r²SCAN gives monoclinic PbNb(PO4)2 [C2/m] an electron effective mass perpendicular to the bc plane of 4.7 m_0, an electron effective mass along b of 4.7 m_0 and a me* along c of 11 m_0.